Simulation summary

compound, case, theory, remark, "N 1s binding energy (referenced to the Fermi level, calibrated to one measured line) [eV]"
bare W(110), "N atom (in C12H30MoN4; bonded to 2 C and Mo, and to W of the surface) of reacted Mo(NtBu)2(NMe2)2 (split into C10H24MoN3 (on W) and C2H6N (on W)), coverage 0.67 per nm²", RPBE ΔSCF on r2SCAN+rVV10 geometries, "its lab check passed, but had no case like this; other products may be lower", 398.10
clean Al(111) surface, "N atom (bonded to 3 Al of the surface) of reacted NO (split into N (on Al) and O (on Al)), θ = 0.91 nm⁻²", PBEsol ΔSCF on r2SCAN+rVV10 geometries, "its lab check passed, but had no case like this; other products may be lower", 395.83